Simulation summary

Within WC, monoclinic CaLaLiS3 (C2/m, monoclinic) (on the lattice of CaYLiS3) is found to have a calculated direct band gap of 1.469 eV.

monoclinic LiSO3F (C2/m, monoclinic) was studied in PBEsol0, where its calculated direct band gap equals 8.864 eV.

Within TASK, Li2ZnGeTe4 (I-42m) is found to have a calculated direct band gap of 1.312 eV.

Within r2SCAN+D3(BJ), H5NF2 (Imm2) is found to have a calculated direct band gap of 7.684 eV.

rhombohedral MgSc2GeO6 (R-3, rhombohedral) was studied in ωB97X, where its calculated direct band gap equals 11.92 eV.

Within GW (G0W0 from PBEsol), monoclinic Cs4Cu4Te3Se (Cm, monoclinic) is found to have a calculated direct band gap of 2.457 eV.

Within hybrid DFT (HSE06), C40 CrSi2 (P6222) is found to have a calculated direct band gap of 1.471 eV. Experimentally, it has a smallest direct gap of 0.67 eV (optical absorption).

Na2LaInTe4 (P2/m) was studied in DFT (r2SCAN), where its calculated direct band gap equals 0.354 eV.